First-principles data

Compound; Space group; Method; Result
In3Sn3Sb2; P-4m2; r2SCAN; energy of formation -0.1 eV per atom
PbPoO3; R3c; r2SCAN+rVV10; energy of formation -1.2 eV per atom
h-YInO3; -; r2SCAN; "density 5.97 g/cm³; energy above competing phases 4 meV/atom; cohesive energy 5.87 eV/atom"
orthorhombic CaMg2Sb2; Fdd2; r2SCAN+rVV10; "shear modulus 16 GPa; Young's modulus 41 GPa"